Computed values

Compound, Symmetry, Functional, Result
Al2GaNi2Si, I-42d, r2SCAN, D_calc 5.23 g/cm³; decomposition energy (negative if stable) 44 meV atom⁻¹; energy of cohesion 4.46 eV atom⁻¹; electronic density of states at the Fermi level N(EF) 0.37 per eV per atom
Cu2LiO4V, I-4, r2SCAN, D_calc 4.69 g/cm³; decomposition energy (negative if stable) 25 meV atom⁻¹; energy of cohesion 4.93 eV atom⁻¹
Bi2CdS4, Fd-3m, r2SCAN+D4, D_calc 5.85 g/cm³
BiKNaSbSe4, C2, r2SCAN+rVV10, D_calc 5.08 g/cm³; decomposition energy (negative if stable) 51 meV atom⁻¹; energy of cohesion 3.06 eV atom⁻¹
PPaS, P2_1/c, r2SCAN+rVV10, D_calc 6.83 g/cm³; decomposition energy (negative if stable) 134 meV atom⁻¹; energy of cohesion 5.91 eV atom⁻¹
H6RhSr2, Fm-3m, r2SCAN, D_calc 4.31 g/cm³; decomposition energy (negative if stable) -12 meV atom⁻¹; energy of cohesion 3.21 eV atom⁻¹; electronic density of states at the Fermi level N(EF) 0.15 per eV per atom
RaHfS3, P63/mmc, r2SCAN, D_calc 6.30 g/cm³; decomposition energy (negative if stable) 31 meV atom⁻¹; energy of cohesion 5.41 eV atom⁻¹
Cu3VO4, Cm, r2SCAN, D_calc 5.66 g/cm³; decomposition energy (negative if stable) 33 meV atom⁻¹; energy of cohesion 4.82 eV atom⁻¹
Na4Bi2Te, P4/mmm, optB86b-vdW, D_calc 5.07 g/cm³; electronic density of states at the Fermi level N(EF) 0.339 per eV per atom
H2O2Sn, C2/c, r2SCAN+rVV10, D_calc 4.44 g/cm³; decomposition energy (negative if stable) 56 meV atom⁻¹; energy of cohesion 3.94 eV atom⁻¹
MnP-type AsMo, -, PBE, D_calc 8.64 g/cm³; decomposition energy (negative if stable) 51 meV atom⁻¹; energy of cohesion 4.87 eV atom⁻¹; electronic density of states at the Fermi level N(EF) 0.58 per eV per atom
AsF6Tl, R-3, r2SCAN+rVV10, D_calc 5.66 g/cm³; decomposition energy (negative if stable) -169 meV atom⁻¹; energy of cohesion 3.71 eV atom⁻¹